Calculated properties

* NiAs-type AlAs (P63/mmc), (11-20) surface, 3.7 Å film: PET-OMat-S (machine-learned potential) specific surface energy 0.11 J/m2
* trigonal Sr2PH(11-20) surface (P3m1), 8.8 Å film: PET-OMAD-S (machine-learned potential) specific surface energy 0.55 J/m2
* FeB-type TiSi (Pnma), (100) surface, 9.7 Å film: GGA-PBEsol specific surface energy 2.60 J/m2
* rock-salt LaAs (Fm-3m), (110) surface, 19.7 Å film: r²SCAN specific surface energy 1.22 J/m2
* LiHg3 (P63/mmc), (0001) surface, 7.2 Å film: LDA (VWN) (remark: doubtful: it includes the strain energy of another functional's geometry) specific surface energy 0.70 J/m2
* orthorhombic ordered PtGe0.5Si0.5(100) surface (Pmn21), 7.3 Å film: PET-OMAD-S (machine-learned potential) specific surface energy 1.53 J/m2
* rhombohedral YAgF4(11-20) surface (R-3m), 6.0 Å film: SevenNet-l3i5 (machine-learned potential) specific surface energy 0.37 J/m2
* CuPt-ordered GaP0.5As0.5(11-20) surface, 7.8 Å film: r²SCAN (remark: doubtful: it includes the strain energy of another functional's geometry) specific surface energy 0.78 J/m2
* ilmenite-type MnNiO3(0001) surface, 4.6 Å film: PET-OMat-S (machine-learned potential) (remark: not the ground state) specific surface energy 0.87 J/m2
* Na2Mg2SbAs (Pmma), (110) surface, 9.0 Å film: DFT-LDA (remark: doubtful: it includes the strain energy of another functional's geometry) specific surface energy 0.61 J/m2
* FeSeS (Pmn21), (100) surface, 8.6 Å film: GGA-PBE (remark: doubtful: it includes the strain energy of another functional's geometry) specific surface energy 1.23 J/m2
* cubic CoCu3(111) surface (Pm-3m), 4.1 Å film: PW91 (remark: doubtful: it includes the strain energy of another functional's geometry) specific surface energy 1.42 J/m2
* tetragonal ordered RuGe0.5Si0.5(110) surface (P4/mmm), 6.3 Å film: GGA-PBEsol specific surface energy 1.77 J/m2
* monoclinic InTe(010) surface (C2/m), 4.5 Å film: PET-MAD-S 1.6+D3(BJ) (machine-learned potential) specific surface energy 0.32 J/m2
* ZrTiSi2 (P21/m), (100) surface, 10.3 Å film: r²SCAN specific surface energy 1.86 J/m2
* wulfenite (PbMoO4) (I41/a), (001) facet, 6.0 Å film: r²SCAN specific surface energy 0.29 J/m2
* Li3N (P6/mmm), (10-10) surface, 12.5 Å film: GGA-PBEsol specific surface energy 0.56 J/m2
* rhombohedral NaYO2(11-20) surface (R-3m), 3.4 Å film: DFT-LDA (remark: doubtful: it includes the strain energy of another functional's geometry) specific surface energy 1.28 J/m2
* GeSnC2 (R3m), (11-20) surface, 3.4 Å film: PET-OMat-S (machine-learned potential) specific surface energy 0.69 J/m2
* alumotantite (AlTaO4), (010) facet, 16.9 Å film: MACE-MPA-0 (machine-learned potential) specific surface energy 1.06 J/m2
* monoclinic TiW4(100) surface (C2/m), 12.8 Å film: PW91 specific surface energy 3.46 J/m2
* trigonal Mg2CdO3(10-10) surface (P-3m1), 5.4 Å film: PET-OMat-S (machine-learned potential) specific surface energy 2.02 J/m2
* monoclinic Nb2V2CN3(010) surface (Cm), 7.6 Å film: PET-MAD-S 1.6 (machine-learned potential) specific surface energy 2.63 J/m2
* orthorhombic HfTiVN3(010) surface (Imm2), 4.4 Å film: PET-OMat-S (machine-learned potential) specific surface energy 1.14 J/m2
* tetragonal SrAg2As2(100) surface (P4/nmm), 6.6 Å film: revPBE+D3(BJ) specific surface energy 1.20 J/m2
* alpha-CuInSe2(110) surface, 6.1 Å film: GGA-PBEsol specific surface energy 0.39 J/m2
* CrB-type VB(001) surface, 8.9 Å film: GGA-PBE specific surface energy 3.90 J/m2
* cubic LiAuCuIn(110) surface (F-43m), 6.6 Å film: GGA-PBEsol specific surface energy 0.87 J/m2
* hexagonal ZrNiAl(10-10) surface (P-62m), 11.9 Å film: SevenNet-0 (machine-learned potential) specific surface energy 1.71 J/m2
* monoclinic Cd3SSeTe(010) surface (Cm), 8.7 Å film: PET-MAD-S 1.6 (machine-learned potential) specific surface energy 0.33 J/m2
* w-BN(10-10) surface, 6.6 Å film: non-SCC DFTB+LJ (tight binding) specific surface energy -1.95 J/m2
* Pt2Ni3Cu (P2/m), (001) surface, 6.2 Å film: EAM (force field) specific surface energy 2.56 J/m2